First-principles data

Calculations on Ag8Ga2Al (space group C2/m) with DFT-r2SCAN yield a mean atoms-in-molecules (AIM) charge on Ag of -0.19 e, a mean atoms-in-molecules (AIM) charge on Ga of 0.23 e and a mean atoms-in-molecules (AIM) charge on Al of 1.03 e.